We ran HSE06 + transition-state theory with r2SCAN prefactors on an O vacancy holding two H in amorphous InGaZnO4 of low density (4.75 g/cm³) (mean over sites) (remark: a learned potential made the glass; not checked against measurements; a larger cell would probably lower r2SCAN's barrier at some sites) and found that its log10 rate constant (s⁻¹) for the lowest-barrier conversion of two metal-bound H into one metal-bound H and a hydroxyl, q = 0, T = 100 °C is -4.2, its log10 rate constant (s⁻¹) for the lowest-barrier conversion of two metal-bound H into one metal-bound H and a hydroxyl, q = 0, T = 250 °C is 0.8 and its log10 rate constant (s⁻¹) for the lowest-barrier conversion of two metal-bound H into one metal-bound H and a hydroxyl, q = 0, T = 400 °C is 3.6.